DFT results

CaSiN2 in Pbca, (001) surface, ending in N over CaSi, N, N, CaSi, N, N and CaSi, from the bulk band edges
functional: r2SCAN
ionization energy: 4.64 eV

CaGe(PO4)2 in C2/c, (20-1) surface, ending in half a plane of CaO2 over 2 O, P, GeO2, P, 2 O, CaO2 and 2 O, from the bulk band edges
functional: HSE06
ionization energy: 9.18 eV

SrMgSbF in #129, (102) surface plane, MgF termination above Sb, from the bulk band edges
functional: r2SCAN
ionization energy: 4.01 eV

CaCo2F6 in #162, (10-10) surface plane, half a layer of CaF2 termination above CoF2, from the bulk band edges
functional: r²SCAN+U
ionization energy: 6.24 eV